Computed values

| formula | space group | case | functional | remark | result | lab value |
|---|---|---|---|---|---|---|
| RuCoNiSi6 | Imm2 | (100) surface, 5.7 Å film | PET-OMat-S (machine-learned potential) | - | surface energy 1.4 J/m² | - |
| TaHf2Sr3O9 | P4/mmm | chlorine at the oxygen position (site 2 of 4), 1/18 substitution | vdW-DF-cx | doubtful: it includes the strain energy of another functional's geometry | substitution energy 4.9 eV | - |
| MnP-type PtGe | Pnma | - | DFT (LDA) | - | density of states within about 0.2 eV of the Fermi level 0.259 states/eV per atom | - |
| Ti2WNbO8 | Pm | - | DFT-PBEsol | - | density of states within about 0.4 eV of the Fermi level 0.422 states/eV per atom | - |
| Fe2CoNi | P4/mmm | Cu substituting for Co, 25% Cu | DFT-PBEsol | - | density of states within about 0.4 eV of the Fermi level 1.073 states/eV per atom; spin polarisation near the Fermi level -70.89 %; net spin moment of the cell 30.33 μB; largest spin moment on one atom 2.772 μB | - |
| α-GeTe(11-20) slab | - | 6.3 Å thick film | DFT (r2SCAN) | - | ionization energy 5.1 eV | - |
| SiO2 | - | (0001) film, about 7 Å thick, with S for the outermost O | DFT-PBEsol | - | theoretical smallest direct gap 2.864 eV | - |
| wurtzite CdSe | P63mc | (11-20) surface, 8.6 Å film | PET-MAD-S 1.6+D3(BJ) (machine-learned potential) | - | surface energy 0.4 J/m² | - |
| SnTiSr2O6(100) slab | I4/m | 8.5 Å thick film | DFT-PBEsol | - | electron affinity 3.5 eV | - |
| W2Ta(001) slab | Fmmm | 13.5 Å thick film | DFT (r2SCAN) | - | work function 4.9 eV | - |
| MoSTe | P3m1 | Sb substituting for Te (site 3 of 4), 1 in 12 | MACE-MPA-0+D3(BJ) (machine-learned potential) | - | substitution energy 0.5 eV | - |
| wurtzite GaN | P63mc | (11-20) surface, 11.1 Å film | PBE0@PBE | - | theoretical band gap 3.8 eV | bulk GaN (2H, P63mc): band gap = 3.4 eV |
| Ga3As2Sb(100) slab | I-4m2 | 4.1 Å thick film | DFT-PBEsol | - | electron affinity 3.9 eV | - |
| NiH | Fm-3m | - | PET-OMat-S (machine-learned potential) | - | volume 6 Å³ per atom | - |
| FeMnTe2(10-10) slab | P-3m1 | 14.4 Å thick film | DFT (LDA) | doubtful: it includes the strain energy of another functional's geometry | surface energy 0.9 J/m² | - |
| CdSiN2(11-20) slab | R3m | 9.4 Å thick film | WC | - | theoretical band gap 0.4 eV | - |
| Zn3Na2Te4 | P-43m | - | PW91 | - | hole mass (harmonic mean over directions) 0.257 m_e | - |
| In2PSb | R3m | (11-20) surface, 8.8 Å film | DFT-PBE | - | electron affinity 3.9 eV | - |
| Rh2GeSi | Pmn2_1 | - | DFT-PBE | - | formation energy -0.6 eV per atom | - |
| C54-TiSi2(001) slab | - | 10.6 Å thick film | DFT-PBEsol | - | mean distance to the nearest neighbour 2.508 Å; distance between the film's outermost nuclei 8.511 Å; shortest distance between two atoms 2.484 Å | - |
| lautite (CuAsS) | Pnma | Ge substituting for As, 1 in 8 | DFT (r2SCAN) | - | substitution energy -0.2 eV | - |
| AlGa2BN2P2 | Pm | - | DFT-PBEsol | - | volume 13 Å³ per atom | - |
| YLa2H6F3 | R-3m | - | DFT (r2SCAN) | - | shear modulus (Hill average) 26.49 GPa; Young's modulus (Hill average) 69.60 GPa; highest zone-centre vibration of the computed cell 1294 cm⁻¹; energy of mixing from LaH2F and YH2F in the P6/mmm structure 6.021 meV/atom | - |
| Sn2Na6S7 | C2/c | niobium at the tin position, 1/4 substitution | DFT-PBE | - | theoretical widest gap near the Fermi level 1.980 eV; theoretical gap between filled and empty levels 0.137 eV | - |